{"compound": "OH-terminated amorphous SiO2 (4.1 OH nm⁻²)", "system": "reaction O-[C3H9Si]* + HfI4 → O-HfI3* + [C3H9Si]I at a full inhibitor layer of (dimethylamino)trimethylsilane (bound by SiMe3(NMe2) + H* → SiC3H9* + C2H7N; 2.8 per nm²), less one molecule per cell,, 1.45 nm² cell, gas at 10 Pa", "method": "transition-state theory on r2SCAN+rVV10", "remark": "not checked against measurements; an unconfirmed saddle; one patch of a glass that a learned potential made; the slab has a lower form; with estimated vibrations", "log10 of the site-normalized net reaction rate in s⁻¹ at 150 °C, with competing channels neglected": -19.6, "log10 of the site-normalized net reaction rate in s⁻¹ at 250 °C, with competing channels neglected": -16.1, "log10 of the site-normalized net reaction rate in s⁻¹ at 350 °C, with competing channels neglected": -13.7}
{"compound": "bare Cu(111)", "system": "reaction hexyne → C6H9* + H* (by C-H scission; hexyne = 3-hexyne), 0.88 nm² cell, gas at 10 Pa", "method": "transition-state theory on optB88-vdW//r2SCAN+rVV10", "remark": "r2SCAN+rVV10 missed its lab check on sticking probabilities; assumes that the H is carried off", "log10 of the site-normalized net reaction rate in s⁻¹ at 150 °C, with competing channels neglected": -0.1, "log10 of the site-normalized net reaction rate in s⁻¹ at 250 °C, with competing channels neglected": 1.0, "log10 of the site-normalized net reaction rate in s⁻¹ at 350 °C, with competing channels neglected": 0.7, "log10 of the site-normalized net reaction rate in s⁻¹ at 450 °C, with competing channels neglected": 0.6}
{"compound": "amorphous Al2O3 surface with 7.2 OH groups per nm² after Ru(tmm)(CO)3 reacts with O-H* to form O-Ru(CO)3(tmm·H)*", "system": "reaction Ru(CO)3(tmm·H)* + H2 → Ru(CO)2(tmm·H)(H2)* + CO, 1.11 nm² cell, gas at 10 Pa", "method": "transition-state theory on ωB97M-V//r2SCAN+rVV10", "remark": "not checked against measurements; a higher saddle may lie on the way; a lower path may exist; one patch of a glass that a learned potential made; the ligand could probably leave far faster unaided; the precursor's own reaction is doubtful; the saddle covers only part of the step; the saddle may be that of another motion; the slab has a lower form; with estimated vibrations", "log10 of the site-normalized net reaction rate in s⁻¹ at 150 °C, with competing channels neglected": -7.9, "log10 of the site-normalized net reaction rate in s⁻¹ at 250 °C, with competing channels neglected": -5.2, "log10 of the site-normalized net reaction rate in s⁻¹ at 350 °C, with competing channels neglected": -3.4, "log10 of the site-normalized net reaction rate in s⁻¹ at 450 °C, with competing channels neglected": -2.0}
{"compound": "OH-terminated amorphous HfO2 (6.7 OH nm⁻²)", "system": "reaction PhCOOH → C7H5O2* + H* (by O-H scission; PhCOOH = benzoic acid), 1.19 nm² cell, gas at 10 Pa", "method": "transition-state theory on r2SCAN+rVV10", "remark": "this method missed its lab check on sticking probabilities; no saddle was found; one patch of a glass that a learned potential made; other bonds change too; the product can fall back, so it assumes a further step that takes 1 s", "log10 of the site-normalized net reaction rate in s⁻¹ at 150 °C, with competing channels neglected": -1.1, "log10 of the site-normalized net reaction rate in s⁻¹ at 250 °C, with competing channels neglected": -0.9, "log10 of the site-normalized net reaction rate in s⁻¹ at 350 °C, with competing channels neglected": -1.4, "log10 of the site-normalized net reaction rate in s⁻¹ at 450 °C, with competing channels neglected": -3.1}